Computed values

According to r²SCAN, a (100)-oriented surface of AgCdAlTe3 (space group #8) (remark: may be polar) has a γ_surf of 0.33 J/m^2. At the r²SCAN+rVV10 with HSE06 band edges level, the cubic aluminum(111)/trigonal lanthanum oxysulfide (01-11) contact (remark: this method failed a lab check: a barrier's change between two metals on one substrate) shows a barrier height ΦBn of 0.898 eV and a barrier height ΦBp of 3.19 eV. According to r²SCAN+rVV10 with HSE06 band edges, cubic lanthanum zirconate (110) covered by monoclinic barium orthotitanate (10-1) has a valence-band offset (film minus the substrate) of -0.251 eV and a conduction-band offset (film minus the substrate) of -0.0328 eV. At the r²SCAN+rVV10 with HSE06 band edges level, cubic lead telluride (110) covered by monoclinic Cu2SiS3(010) shows a valence-band offset (film minus the substrate) of -0.378 eV and a conduction-band offset (film minus the substrate) of 1.74 eV. According to r²SCAN+rVV10, the cubic potassium magnesium fluoride (100)/tetragonal Ga2AsP(001) [zincblende (100)] interface has a separation work of 0.691 J/m^2, a shortest nearest-neighbour distance across the interface of 2.04 Å and an interface dipole barrier of -0.557 eV. At the r²SCAN+rVV10 level, I-4 ZnIn2Se4(100) on Pm-3m KZnF3(100) shows a separation work of 0.252 J/m^2, a shortest nearest-neighbour distance across the interface of 2.65 Å and an interface dipole barrier of -0.922 eV. At the r²SCAN+rVV10 level, the orthorhombic Y3Ge5(010)/tetragonal NbPd3(112) interface, fit 3 shows a separation work of 2.76 J/m^2, a shortest nearest-neighbour distance across the interface of 2.54 Å and a ΔΦ (film relative to the substrate) of -1.12 eV. According to r²SCAN+rVV10, the cubic gallium phosphide (110)/cubic beryllium sulfide (110) interface has a separation work of 0.303 J/m^2, a shortest nearest-neighbour distance across the interface of 2.19 Å and an interface dipole barrier of 0.170 eV. According to r²SCAN+rVV10, the cubic cobalt monosilicide (100)/orthorhombic barium titanate (100) interface (remark: this method failed a lab check: work of separation) has a separation work of 1.49 J/m^2. According to r²SCAN, CaAuIn (space group #62) has a magnetic moment of 0.00 μB/atom. According to r²SCAN+D4, α-GeTe (space group #160) has a theoretical smallest direct gap of 0.87 eV. According to r²SCAN+rVV10 with HSE06 band edges, monoclinic copper germanium selenide (010) covered by cubic cadmium telluride (110) has a valence-band offset (film minus the substrate) of -0.116 eV and a conduction-band offset (film minus the substrate) of 0.692 eV.